{"compound": "half-Heusler BiCoHf", "method": "mBJ", "calculated band gap [eV]": 0.95}
{"compound": "PbMg7Se6Te2", "space_group": "Amm2", "system": "uniaxial [001] strain of -1.2%", "method": "HSE06@PBE", "calculated band gap [eV]": 2.38}
{"compound": "molybdenum rhenium selenide MoReSe4", "system": "2D form", "method": "GGA-PBE", "calculated band gap [eV]": 0.00}
{"compound": "Mg2Cd2SeTe3", "space_group": "Cm", "system": "-1.6% uniaxial strain along [001]", "method": "LAK", "calculated band gap [eV]": 1.98}
{"compound": "bismuth arsenide BiAs", "space_group": "R3m", "method": "HSE", "calculated band gap [eV]": 0.00}
{"compound": "alpha-As2Te3", "lab value": "band gap 1.0 eV (monoclinic, 0 K)", "method": "r²SCAN+D3(BJ)", "calculated band gap [eV]": 0.54}
{"compound": "Mo2WTiSe6Te2", "space_group": "Cm", "system": "(100) plane strained biaxially by +1%", "method": "optB88-vdW", "calculated band gap [eV]": 0.00}
{"compound": "strontium lead hafnium selenide SrPbHf2Se6", "space_group": "Amm2", "method": "HSE06@PBE", "calculated band gap [eV]": 1.29}